DFT results

amorphous Si$_3$N$_4$ surface with 4.3 NH$_2$ and 4.3 NH groups per nm², O atom (in CO2; bonded to C, and to Si of the surface) of reacted CO2 (turned into CH2NO2 (with NH2 from the slab, on Si)), adsorbed at a surface density of 0.86 × 10¹⁴ per cm²
functional: HSE06 ΔSCF on r²SCAN+rVV10 geometries
remark: its lab check passed, but had no case like this; one small patch, and a learned potential made the glass; the surface is metastable, as it has a lower form; other products may be lower
binding energy E$_b$ of the oxygen 1s level with respect to the vacuum level of the surface without adsorbates (calibrated to one measured line): 537.05 eV

the reaction HCOOH* → CHOH* + O* on Ru(0001) precovered with 1.3 PhEt per nm², 1.59 nm² cell, PhEt: ethylbenzene
functional: rev-vdW-DF2
remark: not checked against measurements; an adsorbed state may be short-lived
surface reaction energy ΔE, each adsorbate in its own cell: -0.49 eV

a-Al$_2$O$_3$ with a surface OH coverage of 7.2 per nm², reaction O-H* + Mo(MeCp)(CO)2(NO) → O-Mo(CO)2(NO)* + MeCpH (Mo(MeCp)(CO)2(NO) = dicarbonyl(methylcyclopentadienyl)(nitrosyl)molybdenum) at a full inhibitor layer of acetic acid (bound by AcOH + OH* → C2H3O2* + H2O; 5.4 per nm²), 1.11 nm² supercell, gas pressure 10 Pa
functional: transition-state theory on HSE06-D3(BJ)//r²SCAN+rVV10
remark: not checked against measurements; one patch of a glass that a learned potential made; the reference layer relaxed to a lower form; the slab has a lower form; with estimated vibrations
log10 of the net turnover frequency in s⁻¹ at 150 °C, neglecting competing reactions: -33.3
log10 of the net turnover frequency in s⁻¹ at 250 °C, neglecting competing reactions: -27.4
log10 of the net turnover frequency in s⁻¹ at 350 °C, neglecting competing reactions: -23.3

NH$_3$ on Cp-precovered Mo(110) (1.7 Cp/nm²), supercell area of 1.75 nm²
functional: optB88-vdW//rev-vdW-DF2
remark: the same calculation in rev-vdW-DF2 missed its lab check on clean surfaces
adsorption energy, with more negative values meaning stronger binding: -0.92 eV

low-density a-InGaZnO$_4$ (ρ = 5.53 g/cm³), O atom (bonded to 2 In and 2 Zn; 3.18 Å from the defect) at interstitial H (charge +1; as a hydroxyl; nearest metals In at 2.6 Å, Zn at 2.7 Å, In at 2.8 Å, Ga at 3.0 Å and In at 3.1 Å)
functional: LAK on r²SCAN geometries
remark: such values missed their lab check; a learned potential made the glass
¹⁷O C_Q: 1.33 MHz

GaN(0001) (0.75 ML OH and 0.25 ML H$_2$O filling the Ga top sites) + 5.7 HF adsorbed per nm², 1.05 nm² supercell
functional: r²SCAN+rVV10
remark: a rebuilt layer, which a real surface needn't reach; from a provisional projection; the polar slab has an unscreened field; the starting surface has a lower form
H-N ICOHP (avg.), added H attached to 1 N: -9.25 eV
average H–N ICOBI of added H atoms coordinated to 1 N: 0.82

monoclinic HfO2 (space group P21/c), Mo on Hf's site
functional: r²SCAN with HSE06 band edges
ZPL position for electron capture by a center of charge +1: 3.03 eV
relaxation energy for electron capture in charge state +1: 0.97 eV
mean phonon energy of the q → q − 1 electron-capture transition with q = +1: 78 meV
Huang–Rhys factor S (lower bound, electron capture, q = +1): 12.4
classical barrier for nonradiative electron capture in the +1 charge state: 1.10 eV
PL FWHM (300 K, electron capture, initial charge +1): 0.68 eV

aqueous conversion of [Cu(C6H4NO2)(H2O)4]⁺ (octahedral, doublet, ligand bound by 1 carboxyl O and 1 ring N) to [Cu(C6H4NO2)(H2O)2]⁺ (square planar, doublet, ligand bound by 1 carboxyl O and 1 ring N), balanced by liquid water; ligand, in any protonation state: picolinate
functional: PBE0-D3(BJ)/SMD//B3LYP-D4 with no outer waters
remark: not checked against measurements
ΔG° at 25 °C: 6.3 kJ mol⁻¹